DFT results

Within r2SCAN, double perovskite barium zinc tungstate is found to have a total magnetic moment per atom of 0.00 Bohr magnetons per atom. B2 HfRu [Pm-3m] was studied in PBE, where its total magnetic moment per atom equals 0.00 Bohr magnetons per atom. Within optB86b-vdW, LiSbTeO6 [R3] is found to have a total magnetic moment per atom of 0.00 Bohr magnetons per atom. LaPdGe [P4/nmm] was studied in r2SCAN, where its total magnetic moment per atom equals 0.00 Bohr magnetons per atom. Sr3Sn4Se7 [Imm2] was studied in r2SCAN+rVV10, where its total magnetic moment per atom equals 0.00 Bohr magnetons per atom. Ba2Pa6OsIr [Fm-3m] was studied in r2SCAN, where its total magnetic moment per atom equals 0.00 Bohr magnetons per atom. Ca4LaO5 [I4/mmm] was studied in r2SCAN, where its total magnetic moment per atom equals 0.00 Bohr magnetons per atom. MoIrCu [P2/m] was studied in r2SCAN, where its total magnetic moment per atom equals 0.00 Bohr magnetons per atom. ScAlCS [P6_3mc] was studied in r2SCAN+rVV10, where its total magnetic moment per atom equals 0.00 Bohr magnetons per atom. Within r2SCAN, Ra3CoScO6 [Pc] is found to have a total magnetic moment per atom of 0.00 Bohr magnetons per atom. IrSb [P63/mmc] was studied in PBE, where its total magnetic moment per atom equals 0.00 Bohr magnetons per atom. B2 ZrOs was studied in PBE, where its total magnetic moment per atom equals 0.00 Bohr magnetons per atom.